DFT results

bare TiN(100) versus amorphous SiO2 with 4.1 OH per nm², initial uptake of bis(cyclopentadienyl)dihydridomolybdenum after the inhibitor butanethiol (100 Pa; a layer with a one-molecule gap in each cell wherever it stays), p_precursor = 10 Pa; transition-state theory on rev-vdW-DF2//r2SCAN+rVV10 (no better than guessing on published processes) (remark: this method missed its lab check on sticking probabilities; first steps on ideal surfaces, not a film's selectivity; one patch of a glass that a learned potential made; the limits are for a further step that takes 1 s or no time; the slab has a lower form; this approach missed its lab check on selectivity; uptake on SiO2 may be too high; uptake on TiN(100) is rough); lower limit of log10 of the uptake rate on TiN(100) over that on SiO2 (150 °C) -39.6; lower limit of log10 of the uptake rate on TiN(100) over that on SiO2 (250 °C) -32.1; lower limit of log10 of the uptake rate on TiN(100) over that on SiO2 (350 °C) -25.0; upper limit of log10 of the uptake rate on TiN(100) over that on SiO2 (150 °C) -26.1; upper limit of log10 of the uptake rate on TiN(100) over that on SiO2 (250 °C) -21.2; upper limit of log10 of the uptake rate on TiN(100) over that on SiO2 (350 °C) -17.9
InP(100)-(2×2), ending in P dimers with one H each, etch step *In + *PH2 + HF(g) → *In-F + PH3(g) (HF turning PH2 into PH3; once the site has reacted with 1 HF), surface unit cell of 1.39 nm²; HSE06-D3(BJ)//r2SCAN+rVV10 (remark: not checked against measurements; other bonds change too); reaction energy (from the separated reactants to the separated products, at the best site found) 1.97 eV